DFT results

Formula; Symmetry; System; measured; Functional; Remark; Result
TiCuAl4; I4/mmm; -; -; r2SCAN; -; "density 3.287 g/cm³; mean distance to the nearest neighbour 2.634 Å; lattice constant a 6.367 Å; lattice constant c 5.467 Å; mean distance from the Ti site to its 10 nearest neighbours 2.654 Å"
K4CdSb2; R-3m; -; -; PET-MAD-S 1.6 (machine-learned potential); -; volume 45 Å³/atom
cubic GaP; -; -1.5% (001) biaxial strain; unstrained GaP (zincblende, F-43m): electron mass 0.35 m_e (X minimum); PBE; doubtful; mean electron mass 0.32 m_e
YGaN2; P3m1; -; -; LDA; -; calculated band gap 1.0 eV